reaction Ru(dmpd)* → Ru* + dmpd* on Ru(10-15), dmpd: 2,4-dimethylpentadienyl
functional: rev-vdW-DF2
remark: this method puts whole depositions too far uphill
ΔE of reaction with adsorbates at infinite separation: -0.26 eV

formation of cyclo[C(CH2CH3)CH2CH2CH2CHCH]* and H* from cyclo[C(CH2CH3)CH2CH2CH2CH2CH]* on the Mo(321) facet
functional: RPBE//rev-vdW-DF2
remark: not checked against measurements
ΔE of reaction with adsorbates at infinite separation: -0.83 eV